First-principles data

[GGA-PBE] TiMo [R-3m], at 6 GPa: density of states within about 0.2 eV of the Fermi energy = 1.182 states/eV per atom, average electron speed at the Fermi level = 4.345 10⁵ m/s
[PBE+D3(BJ)] trigonal Al2SeS [P3m1], +0.8% (0001) biaxial strain (remark: without LO-TO splitting): highest optical phonon frequency at Γ = 474 cm^-1